DFT results

MnRh4Sc3 in #166 was studied in DFT-r2SCAN, where its shear modulus of elasticity equals 69.6 GPa, its Young's modulus (Y) equals 182 GPa, its Poisson ratio equals 0.30, its volumetric mass density equals 7.86 g/cm3, its bulk modulus equals 155 GPa and its A^U equals 0.00.
Within DFT-r2SCAN, Nd2O7Tc2 in #227 is found to have a shear modulus of elasticity of 94.1 GPa, a Young's modulus (Y) of 244 GPa, a Poisson ratio of 0.29, a volumetric mass density of 6.94 g/cm3, a bulk modulus of 197 GPa and an A^U of 0.08.
Pd9YZn2 in #123 was studied in DFT-r2SCAN, where its shear modulus of elasticity equals 37.2 GPa, its Young's modulus (Y) equals 103 GPa, its Poisson ratio equals 0.39, its volumetric mass density equals 10.6 g/cm3, its bulk modulus equals 155 GPa and its A^U equals 3.3.
BaO4 in #5 was studied in DFT-r2SCAN, where its shear modulus of elasticity equals 17.3 GPa, its Young's modulus (Y) equals 45.4 GPa, its Poisson ratio equals 0.31, its volumetric mass density equals 4.34 g/cm3, its bulk modulus equals 36.0 GPa and its A^U equals 1.9.